First-principles data

r²SCAN predicts that the point defect v_V (q = 0) in Nb2VWC3 in R3m (28-atom cell, from the pure elements) has a formation energy of 3.76 eV.
r2SCAN+rVV10 predicts that the point defect O_i (q = 0) in PtNi6Sn in P-6m2 (24-atom cell, from the pure elements) (remark: doubtful: it includes the strain energy of another functional's geometry) has a formation energy of 0.79 eV.
MACE-MPA-0 (machine-learned potential) predicts that a neutral Pd vacancy in CoPd2Ni2 in I4/mmm (25-atom cell, from the pure elements) has a formation energy of 1.63 eV.
r²SCAN predicts that the point defect V_Cu (q = 0) (8-fold site) in Zr2PdNiCu2Ga2 in P-4m2 (32-atom cell, from the pure elements) has a formation energy of -0.14 eV.